Simulation summary

DFT (PBEsol) predicts that MnMg3SeTe3 in Amm2 (at 4 GPa) has a net spin moment of 0.62 Bohr magnetons per atom.
DFT (PBEsol) gives MgNi3O4 in R-3m (+2.4% biaxial strain in the (11-20) plane, other dimensions held) a net spin moment of 0.00 Bohr magnetons per atom.
DFT (PBEsol) predicts that H4Pb2CuO4Cl2 in P4mm (-1% biaxial strain in the (001) plane) (remark: doubtful) has a net spin moment of 0.08 Bohr magnetons per atom.
DFT (PBE) gives TiCrC2 in P4/mmm a net spin moment of 0.34 Bohr magnetons per atom.
DFT (PBE) gives rhombohedral CuCrAsI in R3m, no. 160 a net spin moment of 0.75 Bohr magnetons per atom.
DFT (PBEsol) predicts that orthorhombic Co2HfWO8 in Amm2, no. 38 (remark: not the ground state) has a net spin moment of 0.67 Bohr magnetons per atom.
DFT (PBE) gives monoclinic Li3SbNi2O6 in C2/c, no. 15 ((100) biaxial strain, ε∥ = +1.5%, ε⊥ = 0) a net spin moment of 0.33 Bohr magnetons per atom.
DFT (r2SCAN) gives L12 FeNi3 in Pm-3m a net spin moment of 1.31 Bohr magnetons per atom. As measured, FeNi3 (Pm-3m) has a saturation moment per atom of 1.2 μB (Cu3Au type, ordered, approximate).
BLYP gives rhombohedral Co3In2Te2 in R-3m, no. 166 (moments aligned ferromagnetically) a net spin moment of 0.31 Bohr magnetons per atom.
PW91 predicts that CdMn4S5 in R-3m (+1.5% biaxial strain in the (0001) plane, other dimensions held) has a net spin moment of 1.81 Bohr magnetons per atom.
RPBE gives HfNbV2O8 in C2/m a net spin moment of 0.25 Bohr magnetons per atom.
DFT (PBE) predicts that monoclinic La2NiSnO6 in P2_1/c, no. 14 (under biaxial strain of +1% in the (001) plane) has a net spin moment of 0.20 Bohr magnetons per atom.
DFT (PBE) predicts that Mn2Ta2O7 in Fd-3m (remark: not the ground state) has a net spin moment of 0.91 Bohr magnetons per atom.
PBE+U predicts that RbMnHfF7 in Cmcm has a net spin moment of 0.50 Bohr magnetons per atom.
WC gives tetragonal NiY2O4 in I4/mmm, no. 139 a net spin moment of 0.10 Bohr magnetons per atom.
DFT (PBE) predicts that VNbC2 in P-6m2 (-3% biaxial strain in the (0001) plane) has a net spin moment of 0.14 Bohr magnetons per atom.